Calculated properties

According to r2SCAN+U, SrFeF5 (space group P21/c) has a shear modulus of 30.7 GPa, a Young's modulus of 79.2 GPa, a Poisson ratio of 0.29, a density of 4.22 g/cm³, a hydrostatic bulk modulus of 63.2 GPa and a universal anisotropy index of 0.68.

According to DFT-r2SCAN, Zn2Pt2Ca3P4 (space group P-3m1, No. 164) has a shear modulus of 44.0 GPa, a Young's modulus of 113 GPa, a Poisson ratio of 0.29, a density of 5.90 g/cm³, a hydrostatic bulk modulus of 86.4 GPa and a universal anisotropy index of 0.40.

At the DFT-r2SCAN level, NiTmP (space group P63/mmc, No. 194) shows a shear modulus of 71.1 GPa, a Young's modulus of 182 GPa, a Poisson ratio of 0.28, a density of 8.88 g/cm³, a hydrostatic bulk modulus of 134 GPa and a universal anisotropy index of 0.25.

At the DFT-r2SCAN level, Co8PdS8 (space group Fm-3m) shows a shear modulus of 53.1 GPa, a Young's modulus of 133 GPa, a Poisson ratio of 0.25, a density of 5.66 g/cm³, a hydrostatic bulk modulus of 90.5 GPa and a universal anisotropy index of 0.05.

According to DFT-r2SCAN, SrIn5Al (space group P4/mmm) has a shear modulus of 18.3 GPa, a Young's modulus of 47.9 GPa, a Poisson ratio of 0.31, a density of 6.10 g/cm³, a hydrostatic bulk modulus of 41.9 GPa and a universal anisotropy index of 0.05.

According to r2SCAN+rVV10, ZnBa2AsN (space group P21/m, No. 11) has a shear modulus of 25.9 GPa, a Young's modulus of 66.0 GPa, a Poisson ratio of 0.27, a density of 5.54 g/cm³, a hydrostatic bulk modulus of 48.2 GPa and a universal anisotropy index of 0.37.

According to r2SCAN+rVV10, Sn(BF4)F (space group Cc) has a shear modulus of 10.2 GPa, a Young's modulus of 26.3 GPa, a Poisson ratio of 0.29, a density of 3.81 g/cm³, a hydrostatic bulk modulus of 17.5 GPa and a universal anisotropy index of 2.4.

According to DFT-r2SCAN, pyrite-type NiSe2 (space group Pa-3, No. 205) has a shear modulus of 55.1 GPa, a Young's modulus of 133 GPa, a Poisson ratio of 0.21, a density of 6.55 g/cm³, a hydrostatic bulk modulus of 76.7 GPa and a universal anisotropy index of 0.00. Experimentally, it has a density of 6.7948 g/cm³ (300 K).

According to r2SCAN+rVV10, CrRbP2Se5S2 (space group C2, No. 5) has a shear modulus of 10.7 GPa, a Young's modulus of 27.7 GPa, a Poisson ratio of 0.29, a density of 3.76 g/cm³, a hydrostatic bulk modulus of 20.4 GPa and a universal anisotropy index of 4.1.

According to DFT-r2SCAN, Pd3CuAl2 (space group P4/mmm) has a shear modulus of 38.6 GPa, a Young's modulus of 108 GPa, a Poisson ratio of 0.40, a density of 8.75 g/cm³, a hydrostatic bulk modulus of 171 GPa and a universal anisotropy index of 11.

According to DFT-r2SCAN, gruzdevite (Hg3Cu6Sb4S12) has a shear modulus of 24.1 GPa, a Young's modulus of 63.6 GPa, a Poisson ratio of 0.32, a density of 5.66 g/cm³, a hydrostatic bulk modulus of 58.5 GPa and a universal anisotropy index of 0.76. Experiment gives it a density of 5.88 g/cm³ (gruzdevite, calculated from X-ray cell).

At the r2SCAN+rVV10 level, C3H9N3O3 (space group P-1, No. 2) shows a shear modulus of 4.9 GPa, a Young's modulus of 13.4 GPa, a Poisson ratio of 0.36, a density of 1.38 g/cm³, a hydrostatic bulk modulus of 13.6 GPa and a universal anisotropy index of 12.

At the DFT-r2SCAN level, YSb5O12 (space group R-3m, No. 166) shows a shear modulus of 61.1 GPa, a Young's modulus of 153 GPa, a Poisson ratio of 0.25, a density of 6.06 g/cm³, a hydrostatic bulk modulus of 100 GPa and a universal anisotropy index of 0.47.

According to r2SCAN+rVV10, AlSb2Te2BrCl4 (space group C2/c, No. 15) has a shear modulus of 12.4 GPa, a Young's modulus of 31.5 GPa, a Poisson ratio of 0.27, a density of 4.29 g/cm³, a hydrostatic bulk modulus of 22.6 GPa and a universal anisotropy index of 1.3.

According to DFT-r2SCAN, LaY2Mg3Ir2Pt (space group Amm2) has a shear modulus of 34.6 GPa, a Young's modulus of 92.1 GPa, a Poisson ratio of 0.33, a density of 8.39 g/cm³, a hydrostatic bulk modulus of 91.0 GPa and a universal anisotropy index of 0.39.

At the r2SCAN+rVV10 level, Ge2SiSe4 (space group P21/c, No. 14) shows a shear modulus of 11.9 GPa, a Young's modulus of 29.6 GPa, a Poisson ratio of 0.24, a density of 4.50 g/cm³, a hydrostatic bulk modulus of 18.8 GPa and a universal anisotropy index of 0.97.

According to DFT-r2SCAN, Tb2Ti2O5S2 (space group I4/mmm) has a shear modulus of 68.0 GPa, a Young's modulus of 176 GPa, a Poisson ratio of 0.30, a density of 5.65 g/cm³, a hydrostatic bulk modulus of 143 GPa and a universal anisotropy index of 0.65.

According to DFT-r2SCAN, Sr3Mg5Zn6 (space group Immm) has a shear modulus of 24.6 GPa, a Young's modulus of 60.7 GPa, a Poisson ratio of 0.23, a density of 3.88 g/cm³, a hydrostatic bulk modulus of 36.9 GPa and a universal anisotropy index of 0.56.

At the DFT-r2SCAN level, IrMoP (space group Pnma, No. 62) shows a shear modulus of 132 GPa, a Young's modulus of 339 GPa, a Poisson ratio of 0.29, a density of 12.8 g/cm³, a hydrostatic bulk modulus of 266 GPa and a universal anisotropy index of 0.31.

According to DFT-r2SCAN, PtBaO3 (space group P63cm, No. 185) has a shear modulus of 38.7 GPa, a Young's modulus of 99.6 GPa, a Poisson ratio of 0.29, a density of 8.15 g/cm³, a hydrostatic bulk modulus of 74.8 GPa and a universal anisotropy index of 1.1.

According to DFT-r2SCAN, Y3Rh2Ga (space group P4/mmm) has a shear modulus of 33.9 GPa, a Young's modulus of 91.1 GPa, a Poisson ratio of 0.34, a density of 7.18 g/cm³, a hydrostatic bulk modulus of 95.8 GPa and a universal anisotropy index of 0.24.

According to DFT-r2SCAN, RuTbB2 (space group Pnma, No. 62) has a shear modulus of 113 GPa, a Young's modulus of 284 GPa, a Poisson ratio of 0.25, a density of 9.37 g/cm³, a hydrostatic bulk modulus of 192 GPa and a universal anisotropy index of 0.12.

According to DFT-r2SCAN, Ga2Au2MgBa (space group P-3m1, No. 164) has a shear modulus of 30.7 GPa, a Young's modulus of 79.8 GPa, a Poisson ratio of 0.30, a density of 8.40 g/cm³, a hydrostatic bulk modulus of 64.9 GPa and a universal anisotropy index of 0.68.

According to r2SCAN+rVV10, La6Ge2AsTe3 (space group C2/m, No. 12) has a shear modulus of 35.8 GPa, a Young's modulus of 89.8 GPa, a Poisson ratio of 0.25, a density of 6.18 g/cm³, a hydrostatic bulk modulus of 61.1 GPa and a universal anisotropy index of 1.3.

According to DFT-r2SCAN, TiSc6S8 (space group Fm-3m, No. 225) has a shear modulus of 59.1 GPa, a Young's modulus of 147 GPa, a Poisson ratio of 0.24, a density of 3.44 g/cm³, a hydrostatic bulk modulus of 95.9 GPa and a universal anisotropy index of 0.94.

At the DFT-r2SCAN level, W2Nb3Ta4 (space group C2/m, No. 12) shows a shear modulus of 57.4 GPa, a Young's modulus of 158 GPa, a Poisson ratio of 0.38, a density of 14.5 g/cm³, a hydrostatic bulk modulus of 213 GPa and a universal anisotropy index of 0.14.

At the DFT-r2SCAN level, Cu4MgLa (space group F-43m, No. 216) shows a shear modulus of 34.1 GPa, a Young's modulus of 90.7 GPa, a Poisson ratio of 0.33, a density of 7.02 g/cm³, a hydrostatic bulk modulus of 87.9 GPa and a universal anisotropy index of 0.16.

According to DFT-r2SCAN, Co2LaGeN (space group Cmcm, No. 63) has a shear modulus of 74.3 GPa, a Young's modulus of 187 GPa, a Poisson ratio of 0.26, a density of 7.73 g/cm³, a hydrostatic bulk modulus of 128 GPa and a universal anisotropy index of 0.27.

At the r2SCAN+U+rVV10 level, Na2Mn2(C2O4)(SO3)2·2H2O (space group C2/c, No. 15) shows a shear modulus of 17.3 GPa, a Young's modulus of 46.9 GPa, a Poisson ratio of 0.36, a density of 2.65 g/cm³, a hydrostatic bulk modulus of 53.7 GPa and a universal anisotropy index of 1.4.

According to r2SCAN+U, PdFeF6 (space group R-3, No. 148) has a shear modulus of 29.5 GPa, a Young's modulus of 69.0 GPa, a Poisson ratio of 0.17, a density of 4.55 g/cm³, a hydrostatic bulk modulus of 30.6 GPa and a universal anisotropy index of 3.4.

According to DFT-r2SCAN, TiMoB (space group Cmcm) has a shear modulus of 133 GPa, a Young's modulus of 336 GPa, a Poisson ratio of 0.26, a density of 7.04 g/cm³, a hydrostatic bulk modulus of 233 GPa and a universal anisotropy index of 0.40.

According to DFT-r2SCAN, In2Cu2PdNiTi2 (space group P-4m2, No. 115) has a shear modulus of 45.0 GPa, a Young's modulus of 123 GPa, a Poisson ratio of 0.36, a density of 8.52 g/cm³, a hydrostatic bulk modulus of 148 GPa and a universal anisotropy index of 3.3.